At the revTPSS level, MnRh2Sn in I4/mmm shows a density of states within about 0.4 eV of the Fermi level of 0.317 states/eV per atom and a largest spin moment on one atom of 3.846 μB.

At the HSE06 hybrid DFT level, WTe3Se8 in R-3m shows a density of states within about 0.4 eV of the Fermi level of 0.297 states/eV per atom.

At the DFT (PBEsol) level, NbMoW10 in P-1 shows a density of states within about 0.4 eV of the Fermi level of 0.456 states/eV per atom, a shear modulus (Hill average) of 148.9 GPa, a Young's modulus (Hill average) of 384.6 GPa, a Poisson's ratio (Hill average) of 0.291, a longitudinal speed of sound in a polycrystal of 5.335 km/s and a transverse speed of sound in a polycrystal of 2.894 km/s.

At the HISS level, IrSnSe4 in P-1 shows a density of states within about 0.4 eV of the Fermi level of 0.433 states/eV per atom.